Task: estimate the r2SCAN+U result for Cr7(PO4)6 (space group P-1).
Answer: shear modulus 68.8 GPa, Young's modulus 178 GPa, Poisson ratio 0.29, density 3.83 g/cm³, hydrostatic bulk modulus 140 GPa and universal anisotropy index 1.1

Q: What does r2SCAN+rVV10 give for Rb2KAlAs2 (space group Ibam)?
A: The shear modulus is 12.0 GPa, the Young's modulus is 29.9 GPa, the Poisson ratio is 0.25, the density is 3.35 g/cm³, the hydrostatic bulk modulus is 18.9 GPa and the universal anisotropy index is 0.50.

Q: What does DFT (r2SCAN) give for BaMgB2O5 (space group C2)?
A: The shear modulus is 27.4 GPa, the Young's modulus is 71.3 GPa, the Poisson ratio is 0.30, the density is 3.70 g/cm³, the hydrostatic bulk modulus is 52.5 GPa and the universal anisotropy index is 2.9.

Q: What does DFT (r2SCAN) give for TaNbFe2B2 (space group Amm2)?
A: The shear modulus is 147 GPa, the Young's modulus is 364 GPa, the Poisson ratio is 0.24, the density is 9.80 g/cm³, the hydrostatic bulk modulus is 232 GPa and the universal anisotropy index is 0.27.